Computed values

Q: What does PBE0 give for triclinic ZrHfBr₂Cl₆ (P1)?
A: The calculated electronic band gap is 5.1 eV.

Task: estimate the PBE result for monoclinic SnPbAg₂Se₄ (C2).
Answer: V/N 31 A^3/atom

Q: What does PET-MAD-S 1.6+D3(BJ) (machine-learned potential) give for a neutral interstitial H atom (Hᵢ) in monoclinic Mo₄S₅Se₃ (Pm) (24-atom cell, from the pure elements)?
A: The E_f is 0.5 eV.

Q: What does PBEsol give for the (11-20) surface of PdNiBi2 (P-3m1) (4.3 Å film)?
A: The γ_surf is 0.8 J/m².

Task: estimate the r2SCAN result for a neutral O vacancy (site 3 of 5) in SrTiGeO5 (P21/c) (32-atom cell, from the pure elements) (remark: doubtful: it includes the strain energy of another functional's geometry).
Answer: E_f 3.8 eV

Q: What does LDA give for the (1 0 0) surface of tetragonal zirconium titanate (I-4m2) (7.7 Å film)?
A: The mean nearest-neighbour distance is 1.897 Å, the film thickness t from the outermost nuclear positions is 6.607 Å and the shortest interatomic distance is 1.758 Å.

When NaNO2 (Imm2) is measured, the optical gap is 3.14 eV (single crystal, 298 K, approximate, optical absorption edge).
Q: What does HSE06@PBE give for ferroelectric sodium nitrite?
A: The calculated width of the largest electronic gap close to E_F is 4.342 eV and the calculated E_LUMO − E_HOMO is 4.342 eV.

Q: What does PBE0 give for rhombohedral Ga₄P₂AsSb (R3m)?
A: The calculated electronic band gap is 0.8 eV.

Q: What does PBEsol give for tetragonal PbZn (P4/mmm) (remark: doubtful: the k-mesh, or the interpolation on it, may be too coarse)?
A: The ρ_calc is 9.957 g/cm^3, the mean nearest-neighbour distance is 3.095 Å, the average distance from Pb to its 12 nearest neighbors is 3.238 Å and the average distance from Zn to its 12 nearest neighbors is 3.238 Å.

Q: What does PBE give for a neutral Pb vacancy in BaCa2PbO (P4/mmm) (30-atom cell, from the pure elements)?
A: The E_f is 2.3 eV.

Q: What does PW91 give for the (0001) surface of C40 niobium disilicide (4.4 Å film)?
A: The electronic density of states near the Fermi level (within about 0.2 eV) is 0.555 states/eV per atom.

Q: What does LDA give for rhombohedral BiAg₅ (R32)?
A: The formation energy per atom is 0.1 eV/atom.